{"compound": "isolated system of one neutral chlorine atom and one neutral zirconium atom", "system": "most stable electronic state found, E = 0 for the dissociated atoms", "method": "scalar-relativistic PBE0", "remark": "not checked against measurements", "interaction energy (1.2 Å apart) [eV]": 51.84, "interaction energy (1.3 Å apart) [eV]": 33.45, "interaction energy (1.4 Å apart) [eV]": 20.56, "interaction energy (1.5 Å apart) [eV]": 11.83, "interaction energy (1.6 Å apart) [eV]": 5.864, "interaction energy (1.8 Å apart) [eV]": -0.909}
{"compound": "clean (110) surface of molybdenum", "system": "reaction Hf(NMe2)4 → Hf(NMe2)3* + NMe2* (Hf(NMe2)4 = tetrakis(dimethylamido)hafnium) at a full inhibitor layer of ethanol (bound by EtOH → C2H5O* + ½ H2; 5.9 per nm²), surface cell area 1.54 nm², p = 10 Pa", "method": "transition-state theory on rev-vdW-DF2//r2SCAN+rVV10", "remark": "not checked against measurements; with estimated vibrations", "log10 of the rate constant of the reaction from the adsorbed state in s⁻¹ (250 °C)": -21.1}
{"compound": "InGaZnO₄ in a low-density amorphous state at 5.24 g/cm³", "system": "Ga atom (bonded to 4 O; 3.85 Å from the defect) at an O vacancy (charge +2; the missing O was bonded to 2 In and 2 Zn; nearest metals In at 2.0 Å, Zn at 2.2 Å, Zn at 2.3 Å, Ga at 3.4 Å and Ga at 3.8 Å)", "method": "LAK on r2SCAN geometries", "remark": "such values missed their lab check; a learned potential made the glass; includes a lasting rearrangement of the glass", "quadrupole coupling C_Q of ⁷¹Ga [MHz]": 22.9}
{"compound": "*AlHI₂ → *AlI₂ + *H on theta-CuAl₂(001) (Al-terminated)", "method": "harmonic transition-state theory on rev-vdW-DF2", "remark": "this method missed its lab check on barriers", "log10 of the forward rate constant in s⁻¹ (200 °C)": 8.1, "log10 of the forward rate constant in s⁻¹ (300 °C)": 8.9, "log10 of the forward rate constant in s⁻¹ (400 °C)": 9.5, "log10 of the backward rate constant in s⁻¹ (300 °C, per site at unit coverages)": 9.0, "log10 of the reaction probability per collision from the gas (300 °C)": 0.0}
{"compound": "single cobalt adatom on the clean (100) surface of silicon with a p(2×2) buckled-dimer reconstruction", "method": "r2SCAN+rVV10", "distance to the nearest Si atom (at the easiest hop's saddle) [Å]": 2.20, "height above the clean surface's outermost atom (at the easiest hop's saddle) [Å]": 1.35, "Bader charge (at the easiest hop's saddle) [e]": 0.05, "magnitude of its Hirshfeld spin moment (at the easiest hop's saddle) [μB]": 2.22}
{"compound": "an isolated pair of neutral He and Hf atoms", "system": "lowest electronic state found, head-on collision, by centre-of-mass energy", "method": "scalar-relativistic Hartree-Fock", "remark": "not checked against measurements; lacks spin-orbit coupling, which matters here", "distance of closest approach (at 1 eV) [Å]": 1.892, "distance of closest approach (at 3 eV) [Å]": 1.504, "distance of closest approach (at 10 eV) [Å]": 1.204, "distance of closest approach (at 30 eV) [Å]": 0.938, "distance of closest approach (at 100 eV) [Å]": 0.665}
{"compound": "the aqueous equilibrium [Ti(OH)4(H2O)2] + C2H6O2 ⇌ [Ti(C2H5O2)(OH)3] + 3 H2O", "system": "ligand, in any protonation state: ethylene glycol", "method": "DLPNO-CCSD(T)/CBS//B3LYP-D4 plus ωB97M-V/SMD solvation with no outer waters", "remark": "not checked against measurements, and ωB97M-V/SMD's mean absolute error on binding constants is 8.1 log units", "log10 of the equilibrium constant at 25 °C": 6.1}
{"compound": "aqueous conversion of [CrCl(OH)3(H2O)2]⁻ (octahedral, quartet) to [CrCl(OH)3(H2O)]⁻ (square pyramidal, quartet)", "system": "liquid water as the balancing species", "method": "PBE0-D3(BJ)/SMD//B3LYP-D4 with no outer waters", "remark": "not checked against measurements", "standard Gibbs energy change at 25 °C [kJ/mol]": 12.4}
{"compound": "bare CoSi2(111), ending in a Si-Co-Si trilayer", "system": "Cl atom (bonded to In) of intact adsorbed InCl3, coverage 0.91 per nm²", "method": "RPBE ΔSCF on r2SCAN+rVV10 geometries", "remark": "not checked against measurements; at best metastable, as a reacted form is lower; a charge-transfer final state, so the main line may lie higher", "core-level Cl 2p3/2 binding-energy shift (relative to Cl bonded to In in gaseous InCl3, after adding the adsorbate-free surface's work function) [eV]": -2.50}
{"compound": "monoclinic hafnium oxide", "space_group": "P2₁/c, #14", "system": "copper interstitial defect, spin magnetic moments of 0 and 1 μB in charge states +1 and 0, respectively", "method": "DD-r2SCAN", "remark": "one charge is never the lowest (negative U); such values missed their lab check", "relaxation energy (charge +1, from the geometry of charge 0) [eV]": 1.33, "Huang Rhys factor (charge +1, from the geometry of charge 0)": 37, "effective phonon energy (charge +1, along the +1/0 configuration coordinate) [meV]": 31, "effective phonon energy (charge 0, along the +1/0 configuration coordinate) [meV]": 29}
{"compound": "amorphous SiO₂ network averaging 1/6 OH group per Si atom (model stoichiometry Si₃₆O₇₅H₆)", "system": "one CH4 molecule, transition state with closest guest–host pair H···O at 2.11 Å, in one cell's bottleneck, bounded by a ring of 12 Si plus 12 O and centred 2.35 Å from the nearest atom of the glass without the guest", "method": "r2SCAN+rVV10", "remark": "the glass is a bond-switching model", "harmonic wavenumber of the guest with the glass held still (7th highest mode) [cm-1]": 1340, "harmonic wavenumber of the guest with the glass held still (8th highest mode) [cm-1]": 1330, "harmonic wavenumber of the guest with the glass held still (9th highest mode) [cm-1]": 1310, "harmonic wavenumber of the guest with the glass held still (10th highest mode) [cm-1]": 350, "harmonic wavenumber of the guest with the glass held still (11th highest mode) [cm-1]": 310, "harmonic wavenumber of the guest with the glass held still (12th highest mode) [cm-1]": 280}
{"compound": "(001)-oriented polar orthorhombic Hf₀.₅Zr₀.₅O₂ (space group Pca2_1) between short-circuited (110)-oriented molybdenum electrodes", "system": "8 cation planes thick, ordered alloy, bcc Mo strained to fit the film, abrupt single-domain model, polarization counted from cubic fluorite, polarized from bottom to top, with one O vacancy between cation planes 3 and 4 from the bottom, on a site that is fourfold in the bulk, one per 79 Å², neutral cell, planes counted from the interface that the polarization points away from", "method": "r2SCAN+rVV10", "remark": "not checked against measurements", "mean cation Bader charge in cation plane 1 [e]": 2.45, "mean cation Bader charge in cation plane 2 [e]": 2.67, "mean cation Bader charge in cation plane 3 [e]": 2.54, "mean cation Bader charge in cation plane 4 [e]": 2.59, "mean cation Bader charge in cation plane 5 [e]": 2.67, "mean cation Bader charge in cation plane 6 [e]": 2.67}
{"compound": "YPd", "space_group": "Cmcm, #63", "method": "r2SCAN + Boltzmann transport", "remark": "this method missed its lab check", "phonon-limited resistivity at 673 K (along a) [μΩ cm]": 35.8, "phonon-limited resistivity at 673 K (along b) [μΩ cm]": 63.0, "phonon-limited resistivity at 673 K (along c) [μΩ cm]": 25.6, "phonon-limited resistivity at 673 K (averaged over directions) [μΩ cm]": 36.2}
{"compound": "amorphous indium gallium zinc oxide with an atomic ratio of In:Ga:Zn = 1:2:1", "system": "O atom (bonded to 2 In and 2 Ga; 3.22 Å from the defect) at an O vacancy (charge 0; the missing O was bonded to 3 In; nearest metals In at 1.8 Å, In at 2.0 Å, In at 2.6 Å, Ga at 3.4 Å and Ga at 4.0 Å)", "method": "r2SCAN", "remark": "not checked against measurements; a learned potential made the glass; includes a lasting rearrangement of the glass; with the core hole its sign may differ", "initial-state O 1s binding-energy shift (relative to its element's mean in the defect-free film) [eV]": -0.39, "initial-state O 1s binding-energy shift (relative to the same atom without the defect) [eV]": -0.30}
{"compound": "cubic scandium oxide", "space_group": "Ia-3, #206", "system": "lithium diffusing interstitially, path: the lowest for long-range travel, charge +1", "method": "HSE06", "remark": "a rival form or path lies close; not checked against measurements", "migration volume (positive if pressure raises the barrier) [Å³]": 0.0, "slope of the migration barrier with tensile biaxial strain in the (001) plane (minimum over orientations) [meV/%]": -6, "slope of the migration barrier with tensile biaxial strain in the (001) plane (maximum over orientations) [meV/%]": 6, "slope of the migration barrier with tensile strain under uniaxial stress along [110] (minimum over orientations) [meV/%]": -36, "slope of the migration barrier with tensile strain under uniaxial stress along [110] (maximum over orientations) [meV/%]": 41}
{"compound": "yttrium-doped Hf₀.₅Zr₀.₅O₂, monoclinic P21/c polymorph, 6.25% cation-site substitution, 1.56% of O sites vacant as compensation", "system": "film constrained in plane to the (001) net of the polar phase, biaxially strained by 0%, own lowest-energy orientation, alloy modeled by one Hf₁₅Zr₁₅Y₂O₆₃ SQS", "method": "LDA", "remark": "not checked against measurements", "theoretical band gap (counting any defect levels) [eV]": 3.68}
{"compound": "beta-silicon nitride", "system": "niobium replacing silicon, ground-state configuration in each charge state", "method": "HSE06", "remark": "not checked against measurements", "relaxation volume (charge +1, Fermi level at the valence band top) [Å³]": 8.9, "relaxation volume (charge +1, Fermi level at the conduction band bottom) [Å³]": 11.2, "slope of the formation energy with tensile biaxial strain in the (001) plane (charge +1, Fermi level at the valence band top) [meV/%]": -183, "slope of the formation energy with tensile strain under uniaxial stress along [100] (charge +1, Fermi level at the valence band top, minimum over orientations) [meV/%]": -91, "slope of the formation energy with tensile strain under uniaxial stress along [100] (charge +1, Fermi level at the valence band top, maximum over orientations) [meV/%]": -26}
{"compound": "iPr-dad adsorbed on Co/Si-terminated CoSi(100)", "system": "iPr-dad: 1,4-diisopropyl-1,4-diazabutadiene", "method": "rev-vdW-DF2", "shortest bond from adsorbate N to surface Si [Å]": 1.80, "shortest bond from adsorbate C to surface Co [Å]": 2.00, "shortest bond from adsorbate C to surface Si [Å]": 2.42, "shortest bond from adsorbate N to surface Co [Å]": 2.02, "longest C-C bond length within the adsorbate [Å]": 1.53, "longest C-N bond length within the adsorbate [Å]": 1.49}
{"compound": "hybrid organosilica glass (SiCOH) with CH₂ substituted for one in four bridging oxygens (simulation cell Si₃₂C₁₆O₄₈H₃₂)", "system": "one HF molecule, bottleneck of one cell, d(center–nearest atom) = 2.26 Å in the unperturbed host, guest–host d_min = 1.99 Å for H···H", "method": "r2SCAN+rVV10", "remark": "not checked against measurements; the glass is a bond-switching model", "barrier to permeation (highest point of the easiest path through the glass, relative to the free gas) [eV]": -0.30, "barrier to diffusion (highest point of the easiest path through the glass, relative to the lowest site) [eV]": 0.35, "zero-point correction to the barrier to permeation [eV]": 0.04}
{"compound": "[Bi(C₂H₃N₃)(H₂O)₇]³⁺(aq)", "system": "square antiprismatic, singlet, ligand bound by 1 ring N, protonated at ring N; ligand, in any protonation state: 1,2,4-triazole", "method": "B3LYP-D4/C-PCM with no outer waters", "highest harmonic wavenumber [cm-1]": 3825}
{"compound": "cyclo[C(CH₂CH₃)(SiCl₃)CHCHCHCH] adsorbed on the mixed Ru/Si-terminated (110) surface of CsCl-type RuSi", "method": "r2SCAN+rVV10//rev-vdW-DF2", "remark": "the same calculation in rev-vdW-DF2 missed its lab check on binding energies", "harmonic free energy of adsorption at 10 Pa (200 °C) [eV]": 0.43, "harmonic free energy of adsorption at 10 Pa (300 °C) [eV]": 0.74, "harmonic free energy of adsorption at 10 Pa (400 °C) [eV]": 1.05}
{"compound": "HN(CH₃)₂_ads → N(CH₃)₂_ads + H_ads on silicon-terminated tetragonal WSi₂(112)", "method": "RPBE//rev-vdW-DF2", "activation barrier from the adsorbed reactant [eV]": 1.02, "energy of the transition state relative to the gas-phase reactant [eV]": 0.32}
{"compound": "the gas-phase dissociation ZrCl2(NMe2)⁺ → ZrCl2 + NMe2⁺", "method": "ωB97M-V//ωB97X-D3(BJ)", "remark": "not checked against measurements; a ground state's spin is unsure; the ion is taken intact, though it has a lower isomer", "dissociation energy at 0 K [eV]": 6.09}
{"compound": "polar orthorhombic Hf₀.₅Zr₀.₅O₂ (space group 29) with a cation-site Ti fraction of 6.25%", "system": "(001) layer biaxially strained by -2%, one Hf₁₅Zr₁₅Ti₂O₆₄ quasirandom cell, no configurational averaging", "method": "LDA", "remark": "not checked against measurements", "lattice constant a [Å]": 5.082, "lattice constant b [Å]": 4.876, "lattice constant c [Å]": 5.070}